With r2SCAN meta-GGA, we obtain for P substituting for Bi in SrPd2Bi (R-3m) (1 in 8) (remark: doubtful) a near-Fermi-level density of states (DOS, window half-width ≈ 0.4 eV) of 0.428 states/eV per atom.
Calculations on Ga2S2Te (R-3m) with r²SCAN+D4 yield an atomic volume of 22 Å3/atom.
Calculations on Sr at the Ba position (next to 2 Pt and 1 S) in Ba8Pt3S (R-3m) (12.5% Sr doping) with mBEEF yield a near-Fermi-level density of states (DOS, window half-width ≈ 0.4 eV) of 0.692 states/eV per atom.
Calculations on Ge at the Nb position in KNaLaNbO5 (P4/nmm) (1-in-4 replacement) with r²SCAN+D3(BJ)-ATM yield a substitutional energy of 6.2 eV.
Calculations on HfZrTi6Mn4 (I4/mmm) with AM05 yield an atomic volume of 15 Å3/atom.
Calculations on the (100) surface of KAuBr3 (C2/m) (21.5 Å film) with HSE06 hybrid DFT yield an ionisation energy of 6.1 eV.
With r2SCAN meta-GGA, we obtain for Pt2AgTe3 (P-3m1) a near-Fermi-level density of states (DOS, window half-width ≈ 0.4 eV) of 0.290 states/eV per atom.
Calculations on a free-standing 2D crystal of Y2OBr2 with DFT (PBEsol) yield a work function of 4.3 eV.
Calculations on a neutral Au vacancy (12-fold site) in Au7AgGa2Sb2 (I4/mmm) (24-atom cell) with DFT (PBEsol) yield a near-Fermi-level density of states (DOS, window half-width ≈ 0.4 eV) of 0.420 states/eV per atom.
With DFT-LDA, we obtain for MgCu2In (110) (Fm-3m) (d_slab = 8.9 Å) (remark: doubtful: it includes the strain energy of another functional's geometry) a surface energy γ of 1.1 J/m².
Calculations on LaY4As5 (C2/m) with MACE-MPA-0 (machine-learned potential) yield a Hill-averaged shear modulus GH of 47.69 GPa, a VRH Young's modulus of 117.3 GPa, a ν_VRH of 0.230, a longitudinal wave speed cL in a polycrystal of 4.936 km/s, a polycrystalline transverse sound velocity of 2.924 km/s and a Debye temperature from elastic wave velocities of 326.0 K.
Calculations on a neutral Ta-on-Al antisite defect in TaCu2Al (P4mm) (32-atom host supercell, chemical potentials taken from the elemental phases) with HSE06 hybrid DFT (remark: doubtful: it includes the strain energy of another functional's geometry) yield a defect formation enthalpy ΔHf of 1.1 eV.
Calculations on Pb at the Al position in Rh3Ga2Al2 (R-3m) (1-in-8 replacement) with r²SCAN-L yield a near-Fermi-level density of states (DOS, window half-width ≈ 0.4 eV) of 0.413 states/eV per atom.
Calculations on a thin (100)-oriented layer of ScHfSn (~8 Å slab cut parallel to {110} of the tetragonal parent structure, with Lu occupying the outermost Sc sites) with DFT (PBEsol) yield a near-Fermi-level density of states (DOS, window half-width ≈ 0.2 eV) of 0.949 states/eV per atom.
Calculations on the (100) surface of TiAgAl2 (I-4m2) (7.8 Å film) with DFT (PBEsol) yield a near-Fermi-level density of states (DOS, window half-width ≈ 0.2 eV) of 1.008 states/eV per atom.
With DFT (PBEsol), we obtain for the (100) surface of BaPtIn3 (I4mm) (7.1 Å film) a surface energy γ of 0.8 J/m².
With r2SCAN meta-GGA, we obtain for a neutral As vacancy in Sc5Pd2As (Fmmm) (32-atom cell) a mean radial shift ⟨Δr⟩ of the defect's first neighbours (negative if inward) of 0.037 Å and a largest atomic shift in the host crystal of 0.060 Å.
With SG4, we obtain for F substituting for N (4-fold site) in SrHf2N3 (C2/m) (1 in 15) (remark: doubtful: it includes the strain energy of another functional's geometry) a substitutional energy of -0.2 eV.
Calculations on Pt substituting for Ag in MgIrAgIn (F-43m) (1 in 8) with r2SCAN meta-GGA yield a near-Fermi-level density of states (DOS, window half-width ≈ 0.4 eV) of 0.359 states/eV per atom.
With optPBE-vdW, we obtain for InGa3Al2N6 (100) (C2) (d_slab = 4.8 Å) an ionisation energy of 5.7 eV.
Calculations on Cs2PdI2Cl4 (100) (I4/mmm) (d_slab = 12.1 Å) with HISS yield an ionisation energy of 7.6 eV.
With DFT (PBEsol), we obtain for HfGeS (P4/nmm) a near-Fermi-level density of states (DOS, window half-width ≈ 0.2 eV) of 0.174 states/eV per atom.
Calculations on Ti6WIr5 (010) (Cmmm) (d_slab = 12.9 Å) with DFT (PBEsol) yield a near-Fermi-level density of states (DOS, window half-width ≈ 0.2 eV) of 0.651 states/eV per atom.
Calculations on C at the O position in akimotoite (magnesium metasilicate) (1-in-42 replacement) with HSE06 hybrid DFT yield a lattice constant a of 4.740 Å, a lattice parameter c of 13.56 Å, an average distance from the dopant site to its 3 nearest neighbors of 1.979 Å and a lattice volume change on a per-atom basis of 0.860 %.
Calculations on LaY3Hf3 (Amm2) with DFT (PBEsol) yield an atomic volume of 27 Å3/atom.
With rVV10, we obtain for a free-standing 2D crystal of WMoSSe3 (P21/m) (2-layer stack) a theoretical VBM–CBM gap of 1.1 eV.
Calculations on At2Br (C2) with rev-vdW-DF2 yield a CBM effective mass of 0.60 m0.
With r2SCAN meta-GGA, we obtain for TaTi2O6 (001) (P42/mnm) (d_slab = 13.4 Å) a near-Fermi-level density of states (DOS, window half-width ≈ 0.2 eV) of 0.238 states/eV per atom, a spin polarization around the Fermi energy of 82.24 % and a largest on-site spin moment of 0.502 μ_B.
With vdW-DF-cx, we obtain for Pb substituting for Mg (4-fold site) in Mg3BN3 (P63/mmc) (1 in 18) a theoretical maximum gap around the Fermi energy of 1.262 eV and a theoretical HOMO-LUMO gap of 1.262 eV.
Calculations on the neutral Al vacancy (12-fold site) in Ti2CoAl2 (I4mm) (25-atom host supercell, chemical potentials taken from the elemental phases) with DFT (PBEsol) yield a defect formation enthalpy ΔHf of 3.0 eV.
With DFT-LDA, we obtain for the (100) surface of MgTiO3 (P-1) (20.1 Å film) an electron affinity χ of 2.2 eV.
Calculations on ScTi2Ga4 (101) (I4/mmm) (d_slab = 16.6 Å) with r2SCAN meta-GGA yield an average nearest-neighbor distance of 2.654 Å, a vertical distance between the film's topmost and bottommost nuclei of 14.90 Å and a minimum interatomic distance of 2.595 Å.